DFT results

## AgHgBr3 (space group P21/m), (023) surface
r²SCAN+D4 results
remark: perhaps lowered by a distortion
γ_surf: 0.24 J/m2

## (21-31) Pd3S8 surface (space group R-3, no. 148)
RPBE results
γ_surf: 0.11 J/m2

## Zr2Te3 (space group R-3, no. 148)
DFT-r2SCAN results
volume: 28.9 Å³ per atom

## (10-1) Ba2SiSe2S2 surface (space group P2_1/m, no. 11)
r²SCAN+rVV10 results
ionisation energy: 4.54 eV